We ran ωB97M-V//r2SCAN+rVV10 on the reaction O-H* + HfCp2Me2 → O-Hf(C5H5)2Me* + CH4 (HfCp2Me2 = bis(cyclopentadienyl)dimethylhafnium) at a full inhibitor layer of bis(dimethylamino)dimethylsilane (bound by SiMe2(NMe2)2 + H* → SiC4H12N* + C2H7N; 2.1 per nm²) on amorphous SiO2 with 4.1×10¹⁴ OH/cm² (1.45 nm² surface unit cell) (remark: not checked against measurements; one patch of a glass that a learned potential made; the slab has a lower form) and found that its transition-state level, with the zero of energy at the separated reactants is 0.49 eV, its activation barrier from the adsorbed state is 1.46 eV, its transition-state destabilization by the inhibitor (positive if raised), inhibited minus uninhibited surface at their respective best sites is 1.15 eV, its reaction energy from the separated reactants to the adsorbed products is -1.36 eV and its ΔE_rxn (separated reactants → separated products) is -1.87 eV.